Computed values

- amorphous SiO2 dried to 1.4 free OH per nm², with strained Si atoms exposed, reaction PCl3 → PCl2* + Cl* (opening one of the surface's Si-O bonds), 1.45 nm² cell, gas at 10 Pa: transition-state theory on optB88-vdW//r2SCAN+rVV10 (remark: r2SCAN+rVV10 missed its lab check on sticking probabilities; one patch of a glass that a learned potential made; the product can fall back, so it assumes a further step that takes 1 s; the slab has a lower form) log₁₀ of the net reaction rate per surface site (s⁻¹) at 150 °C, side reactions ignored 0.2, log₁₀ of the net reaction rate per surface site (s⁻¹) at 250 °C, side reactions ignored 0.0, log₁₀ of the net reaction rate per surface site (s⁻¹) at 350 °C, side reactions ignored -1.5, log₁₀ of the net reaction rate per surface site (s⁻¹) at 450 °C, side reactions ignored -3.2